First-principles data

CuTiGe (Pnma) | DFT-LDA (remark: doubtful: it includes the strain energy of another functional's geometry) | formation energy -0.48 eV per atom
F2IKO2 (Pca21), (1 0 0) surface, 8.3 Å film | r²SCAN+D4 | conduction band minimum below the vacuum level 2.19 eV
In4GaTe3Se2 (R-3m), (11-20) surface, 6.3 Å film | WC | density of states N(E) averaged over approximately EF ± 0.2 eV 0.264 states/eV per atom
CaMg2O4Zn (Pmm2) | DFT-LDA | computed band gap 2.54 eV
Ga3B2P5 (R3m), neutral Ga vacancy (site 1 of 3), 30-atom cell | GGA-PBEsol | computed electronic gap between occupied and empty levels 0.000 eV
Cu2PdSe4 (Imma), neutral Se-on-Pd antisite (Se_Pd), 28-atom cell | GGA-PBEsol | density of states N(E) averaged over approximately EF ± 0.4 eV 0.606 states/eV per atom
Y2Pt2Bi (P4/mbm), (100) surface, 3.9 Å film | HSE (remark: doubtful) | vacuum work function 4.28 eV
Se5V, Nb-for-vanadium substitution (Nb_V) in a sheet, 1 in 6 | GGA-PBEsol (remark: doubtful) | vacuum work function 4.54 eV
Ba2InMg6 (C2/m), (1 0 0) surface, 21.2 Å film | GGA-PBEsol | vacuum work function 2.72 eV
Co3SiTi2 (P63/mmc) | GGA-PBEsol | density of states N(E) averaged over approximately EF ± 0.4 eV 1.068 states/eV per atom
As5Cu4U2 (I4/mmm) | GGA-PBEsol | net magnetic moment μ 0.32 μ_B/atom
Ni4S, (001)-cut slab, about 10 Å thick, with Cu for the outermost Ni | GGA-PBEsol | density of states N(E) averaged over approximately EF ± 0.2 eV 0.855 states/eV per atom
C2GaV3 (P63/mmc), Sn-for-Ga substitution (Sn_Ga), 1 in 8 | HSE | density of states N(E) averaged over approximately EF ± 0.4 eV 0.392 states/eV per atom
PtSc3Si2Zn3 (P-62m) | GGA-PBEsol | c33 167.1 GPa | c44 85.63 GPa | isotropic Poisson ratio (VRH) 0.285 | speed of sound (longitudinal, polycrystalline) 5.430 km s⁻¹ | aggregate shear-wave velocity VS 2.978 km s⁻¹ | θD from elastic constants 388.9 K
Ba2Mn3As2O2 (I4/mmm) | MACE-MPA-0 (machine-learned potential) (remark: not the ground state; doubtful: it relaxed to a cell whose proportions differ from the given one's by over 8%) | volume per atom 21.0 Å3/atom
BaSrTiSnO6 (F-43m) | GGA-PBEsol | K0 168 GPa
Au2MgMn (Fm-3m), (1 1 0) surface, 9.0 Å film | HSE | spin polarization near the Fermi level -9.42 % | max. atomic spin moment ms 4.628 Bohr magnetons
As2In7Sb5 (P1), Sn-for-In substitution (Sn_In) (site 1 of 7), 1 in 14 | SCAN+rVV10 (remark: doubtful: it includes the strain energy of another functional's geometry) | substitutional energy 0.71 eV
Al6C3N2 (R-3m), Pt-for-Al substitution (Pt_Al) (next to 1 C and 3 N), 1 in 24 | HSE (remark: doubtful) | net magnetic moment of the simulation cell (spin only) 0.500 Bohr magnetons | max. atomic spin moment ms 0.250 Bohr magnetons
ordered PbSe0.8Te0.2 (I4/mmm), neutral He in an interstitial position (He_i), 30-atom cell | r²SCAN | computed widest gap in the density of states around EF 0.518 eV | computed electronic gap between occupied and empty levels 0.518 eV
As2BaO8Zr (P-3), Ti-for-As substitution (Ti_As), 1 in 6 | r²SCAN | net magnetic moment of the simulation cell (spin only) 1 Bohr magnetons | max. atomic spin moment ms 0.484 Bohr magnetons
Cr3HfTi2N6 (P3m1) | r²SCAN | density of states N(E) averaged over approximately EF ± 0.4 eV 0.277 states/eV per atom | spin polarization near the Fermi level -7.12 % | max. atomic spin moment ms 2.540 Bohr magnetons
arsenopyrite-type AsFeTe, (0 1 0) surface, 12.1 Å film | HSEsol | computed Eg^dir 1.448 eV
CuNi5 (P-6m2), (11-20) surface, 7.4 Å film | r²SCAN | net magnetic moment μ 0.61 μ_B/atom